DFT results

crystal	space group	functional	result
Ca5AuZn4	P4/mmm	r2SCAN meta-GGA	N_3d(E_F) of Ca in states/(eV·Ca atom) 0.63; N_5d(E_F) of Au in states/(eV·Au atom) 0.044; N_3d(E_F) of Zn in states/(eV·Zn atom) 0.005
SrPd5Ge2	Immm	r2SCAN meta-GGA	stiffness coefficient c11 146 GPa; stiffness coefficient c12 84.6 GPa; stiffness coefficient c13 84.9 GPa; stiffness coefficient c22 216 GPa; stiffness coefficient c23 86.5 GPa; stiffness coefficient c33 152 GPa
tetragonal K₂PtH₄	P4₂/mnm	HSE06 hybrid DFT	calculated minimum direct band gap 4.45 eV; bandgap calculated with spin–orbit coupling (SOC) 4.15 eV; calculated lowest direct bandgap including spin-orbit interaction 4.16 eV
monoclinic MnV₂(PO₄)₃	C2/c	r2SCAN+U	Bader volume averaged over Mn sites 11.5 Å^3; Bader volume averaged over V sites 7.2 Å^3; Bader volume averaged over P sites 2.8 Å^3; Bader volume averaged over O sites 15.2 Å^3